Calculated properties

Compound  System  Functional  Remark  Result
reaction of HF with Zn(OH)(H2O)2–SH (model compound for ZnS) that cleaves the Zn–S linkage in aqueous solution  3 further explicit waters, etchant at 1 mol/L, a path on which the metal first binds the new group  LC-ωPBE-D3(BJ)/SMD//B3LYP-D4  this method missed its lab check; includes the metal's uptake of water; the metal may hold too few waters  reactant-complex free energy at 25 °C, referenced to the free reactants -35.1 kJ/mol; Gibbs free energy of the first transition state (Zn-F bond formation) relative to the separated reactants at 25 °C -2.2 kJ/mol; Gibbs energy with respect to the infinitely separated reactants of the intermediate with the bond intact and a new group other than water coordinated to the metal at 25 °C -37.4 kJ/mol; Gibbs free energy of TS2 (Zn–S bond cleavage) relative to the separated reactants at 25 °C 37.1 kJ/mol; Gibbs free energy of the product complex relative to the separated reactants at 25 °C 20.1 kJ/mol
Si(SiH3)F2-H cluster (silicon model) with its Si-H bond oxidized by H2O2 and NH3 in aqueous solution  3 further explicit waters, etchant at 1 mol/L, its parts already together, multistep oxidation  r2SCAN-D4/SMD//B3LYP-D4  this method missed its lab check  reactant-complex free energy at 25 °C, referenced to the free reactants 23.6 kJ/mol; first transition-state free energy with respect to infinitely separated reactants (silicon–oxygen bond formation and hydrogen transfer, 25 °C) 24.0 kJ/mol; Gibbs energy of the addition intermediate at 25 °C measured from the isolated reactants -18.7 kJ/mol; Gibbs free energy of TS2 (H–O formation, Si–H and O–O cleavage, H transfer) relative to the separated reactants at 25 °C -3.9 kJ/mol; Gibbs free energy of the product complex relative to the separated reactants at 25 °C -471.0 kJ/mol
wet-etch step in which H3PO4 and H3O⁺ in water jointly break the Si-O bond of the SiO2 cluster model Si(OSiH3)(OH)F-OSiH3  3 further explicit waters, etchant at 1 mol/L, its parts already together, associative path  PBE0-D3(BJ)/SMD//B3LYP-D4  this method missed its lab check  reactant-complex free energy at 25 °C, referenced to the free reactants 32.4 kJ/mol; Gibbs free energy of the first transition state (Si-O bond formation) relative to the separated reactants at 25 °C 53.4 kJ/mol; Gibbs free energy of the first intermediate (adduct) relative to the separated reactants at 25 °C 44.6 kJ/mol; relative free energy of the second transition structure (H transfer) at 25 °C, with the sum of the isolated reactants set to zero 67.5 kJ/mol; ΔG(separated reactants → adduct Int2) at 25 °C 67.5 kJ/mol; Gibbs free energy of the product complex relative to the separated reactants at 25 °C 32.1 kJ/mol
Hf–O rupture in Hf(OH)3–OY(OH)2(H2O) by OH⁻ in aqueous medium (cluster model, doped or mixed HfO2)  3 further explicit waters, etchant at 1 mol/L, hydrolysis  ωB97M-V/SMD//B3LYP-D4  this method missed its lab check; includes the metal's uptake of water; the metal may hold too few waters; forms with a further bridge, which can be much lower, were left out  reactant-complex free energy at 25 °C, referenced to the free reactants -141.0 kJ/mol; free energy change from the separate reactants to the Hf-O bond-breaking transition state at 25 °C -76.6 kJ/mol; Gibbs free energy of the product complex relative to the separated reactants at 25 °C -100.0 kJ/mol
aqueous oxidation of the Si-Ge bond of SiH2-Ge on an edge of a ten-atom cage cut from silicon and capped with H, as on a (100) face, with Si elsewhere (a cluster model of SiGe) by H2O2  3 further explicit waters, etchant at 1 mol/L, multistep oxidation  LC-ωPBE-D3(BJ)/SMD//B3LYP-D4  this method missed its lab check  reactant-complex free energy at 25 °C, referenced to the free reactants 25.4 kJ/mol; Gibbs energy of the addition intermediate at 25 °C measured from the isolated reactants 109.1 kJ/mol; ΔG of the second saddle point relative to separated reactants, Ge-O bond formation, Si-Ge and O-O bond rupture, 2 H transfers, 25 °C 130.1 kJ/mol; Gibbs free energy of the product complex relative to the separated reactants at 25 °C -368.6 kJ/mol
aqueous cleavage of the Ti-N bond of Ti(NH2)3-NHTi(NH2)3 (a cluster model of a nitrogen-rich nitride of Ti) by water  3 further explicit waters, in pure water, hydrolysis  PBE0-D3(BJ)/SMD//B3LYP-D4  this method missed its lab check; includes the metal's uptake of water; the metal may hold too few waters; forms with a further bridge, which can be much lower, were left out  reactant-complex free energy at 25 °C, referenced to the free reactants -366.9 kJ/mol; free energy change from the separate reactants to the Ti-N bond-breaking transition state at 25 °C -340.5 kJ/mol
wet-chemical oxidation by aqueous H2SO5 of the Si-Si bond of SiH(OH)-Si on a Si(100)-like edge of a 10-atom Si cage cluster passivated with H  3 further explicit waters, etchant at 1 mol/L, its parts already together, multistep oxidation  r2SCAN-D4/SMD//B3LYP-D4  this method missed its lab check  reactant-complex free energy at 25 °C, referenced to the free reactants 15.0 kJ/mol; ΔG(separated reactants → TS1) for Si-O formation with 2 H transfers at 25 °C 74.4 kJ/mol; Gibbs energy of the addition intermediate at 25 °C measured from the isolated reactants 69.6 kJ/mol; ΔG(TS2) vs. separated reactants (Si–O formation, Si–Si and O–O scission, H transfer, 25 °C) 70.7 kJ/mol; Gibbs free energy of the product complex relative to the separated reactants at 25 °C -469.7 kJ/mol
the aqueous cleavage of the Si-O bond of Si(C2H5)(CH3)2-OSiH3 (a cluster model of a silylated oxide or low-k film) by HF2⁻  3 further explicit waters, etchant at 1 mol/L, associative path  PBE0-D3(BJ)/SMD//B3LYP-D4  this method missed its lab check  reactant-complex free energy at 25 °C, referenced to the free reactants 25.7 kJ/mol; Gibbs free energy of the first transition state (Si-F bond formation) relative to the separated reactants at 25 °C 96.8 kJ/mol; Gibbs energy of the addition intermediate at 25 °C measured from the isolated reactants 88.3 kJ/mol; ΔG(TS2, Si–O cleavage + H transfer) vs. separated reactants at 25 °C 90.6 kJ/mol; Gibbs free energy of the product complex relative to the separated reactants at 25 °C 30.2 kJ/mol